HSE06 gives CdPb4TeS4 (Immm, #71) a mean nearest-neighbour (NN) distance of sulfur for a coordination number of 6 of 2.973 Å. r2SCAN predicts that Sn2Sc8SeS5 (Immm, #71) has a mean nearest-neighbour (NN) distance of sulfur for a coordination number of 6 of 2.698 Å. r2SCAN predicts that Ba6S5 (C2/m, #12) has a mean nearest-neighbour (NN) distance of sulfur for a coordination number of 6 of 3.210 Å. r2SCAN predicts that AlLa4SbSeS (P-1, #2) has a mean nearest-neighbour (NN) distance of sulfur for a coordination number of 6 of 3.061 Å. rev-vdW-DF2 predicts that Bi4Te4SO (P2/m) has a mean nearest-neighbour (NN) distance of sulfur for a coordination number of 6 of 2.950 Å and a mean nearest-neighbour (NN) distance of oxygen for a coordination number of 6 of 2.770 Å. r2SCAN gives Sc4CSe2S (Cmmm) a mean nearest-neighbour (NN) distance of sulfur for a coordination number of 6 of 2.863 Å. r2SCAN predicts that V4Se3S (Pm) has a mean nearest-neighbour (NN) distance of sulfur for a coordination number of 6 of 2.499 Å and a mean nearest-neighbour (NN) distance of selenium for a coordination number of 6 of 2.568 Å. r2SCAN predicts that Sc6S5 (C2/m, #12) has a mean nearest-neighbour (NN) distance of sulfur for a coordination number of 6 of 2.569 Å. PBEsol gives YLaNa2Te3S (Pm, #6) a mean nearest-neighbour (NN) distance of sulfur for a coordination number of 6 of 3.049 Å and a mean nearest-neighbour (NN) distance of tellurium for a coordination number of 6 of 3.143 Å. r2SCAN predicts that SnGe6SeS4Te2 (Imm2, #44) has a mean nearest-neighbour (NN) distance of sulfur for a coordination number of 6 of 2.906 Å. r2SCAN predicts that SnPb3TeSSe2 (C2/m, #12) has a mean nearest-neighbour (NN) distance of sulfur for a coordination number of 6 of 3.045 Å and a mean nearest-neighbour (NN) distance of tellurium for a coordination number of 6 of 3.144 Å. HSE06 gives SrPb4Se2S3 (Immm) a mean nearest-neighbour (NN) distance of sulfur for a coordination number of 6 of 3.017 Å. r2SCAN predicts that La8P4SeS2 (C2/m, #12) has a mean nearest-neighbour (NN) distance of sulfur for a coordination number of 6 of 3.002 Å and a mean nearest-neighbour (NN) distance of selenium for a coordination number of 6 of 3.061 Å. HSE06 predicts that Sn2Sr2Se3S (Cm, #8) has a mean nearest-neighbour (NN) distance of sulfur for a coordination number of 6 of 3.067 Å and a mean nearest-neighbour (NN) distance of selenium for a coordination number of 6 of 3.089 Å. r2SCAN gives Sn6Se3S2 (C2/m, #12) a mean nearest-neighbour (NN) distance of sulfur for a coordination number of 6 of 2.950 Å and a mean nearest-neighbour (NN) distance of selenium for a coordination number of 6 of 2.995 Å. PBEsol gives Ge6TeSe3S2 (P1, #1) a mean nearest-neighbour (NN) distance of sulfur for a coordination number of 6 of 2.768 Å.